Simulation summary

Zn3PIBr2 (space group Pm) | r2SCAN+rVV10 | net spin moment 0.00 μB/atom
orthorhombic LiBiTe2 (space group #43) | r2SCAN | net spin moment 0.00 μB/atom
hexagonal Tl2As (space group #189) | PBEsol | net spin moment 0.00 μB/atom
Li4Cd5As5 (space group R3m) | r2SCAN | net spin moment 0.00 μB/atom
tetragonal SrRu2B2 (space group #139) | r2SCAN | net spin moment 0.00 μB/atom
PbMo2O6 (space group P4/mmm) | PBEsol | net spin moment 0.00 μB/atom
cubic Sc3AlB (space group #221) | r2SCAN | net spin moment 0.00 μB/atom
hexagonal CaPtP (space group #187) | r2SCAN+rVV10 | net spin moment 0.00 μB/atom
orthorhombic CsCuMgTe2 (space group #66) | r2SCAN+rVV10 | net spin moment 0.00 μB/atom
orthorhombic SO4Br2 (space group #43) | r2SCAN+rVV10 | net spin moment 0.00 μB/atom
tetragonal CsCu6P2 (space group #123) | PBE | net spin moment 0.00 μB/atom
monoclinic Ca2SbO3(OH)3 (space group #8) | r2SCAN | net spin moment 0.00 μB/atom